Simulation summary

crystal; case; method; length of the new O-Hf bond in the product [Å]
(-111) facet of HfF4; ligand transfer F* + Hacac → acac* + HF, which hands acac to a top Hf atom (originally bonded to 6 F), 1.78 nm² cell; r²SCAN+rVV10; 2.04